When monoclinic Ni5Ge (No. 12) is calculated with DFT (r2SCAN), the shortest interatomic distance is 2.446 Å.